compound, space group, system, method, remark, three-axis-averaged transverse orbital Δρ/ρ(0) at Bℓ = 100 T nm (ℓ the mean free path) [%], three-axis-averaged transverse orbital Δρ/ρ(0) at Bℓ = 1000 T nm (ℓ the mean free path) [%], ordinary (orbital) longitudinal magnetoresistance averaged over three axes at a field–mean-free-path product of 100 T nm [%], ordinary (orbital) longitudinal magnetoresistance averaged over three axes at a field–mean-free-path product of 1000 T nm [%]
PdCaSi, No. 14, "crystal structure from r2SCAN, cell edges b, a, c in order of increasing length", LAK + Boltzmann transport with a constant mean free path, not checked against measurements, 1.6, 46, 0.77, 18
IrNbSi, No. 62, "crystal structure from r2SCAN, cell edges b, a, c in order of increasing length", HSE06 + Boltzmann transport with a constant mean free path, not checked against measurements, 2.0, 77, 0.96, 22
hexagonal YSi2, -, crystal structure from r2SCAN, LAK + Boltzmann transport with a constant mean free path, not checked against measurements; the lattice has imaginary phonons at 295 K in one or more functionals, 1.2, 34, 0.80, 18
Sc3P, No. 62, "r2SCAN-relaxed structure, c < a < b", r2SCAN + Boltzmann transport with a constant mean free path, not checked against measurements, 4.0, 100, 1.6, 19
Zn2Sc, No. 194, crystal structure from r2SCAN, HSE06 + Boltzmann transport with a constant mean free path, not checked against measurements, 4.4, 79, 2.2, 30
Cu2Lu, No. 74, "r2SCAN-relaxed structure, a < b < c", r2SCAN + Boltzmann transport with a constant mean free path, not checked against measurements, 3.1, 65, 1.4, 22
Al2RhLi, No. 225, crystal structure from r2SCAN, LAK + Boltzmann transport with a constant mean free path, not checked against measurements, 0.37, 15, 0.23, 9.6
Cr3Si-type Mo3Si, -, crystal structure from r2SCAN, r2SCAN + Boltzmann transport with a constant mean free path, not checked against measurements, 1.8, 36, 0.25, 2.9